First-principles data

1. silver antimonide (Ag3Sb) (Pmmn), +2.25% biaxial strain in the (010) plane: r2SCAN+SOC density of states within about 0.2 eV of the Fermi level 0.187 states/eV per atom, energy relative to the unstrained cell 6.198 meV/atom, mean in-plane stress, positive in tension 2.270 GPa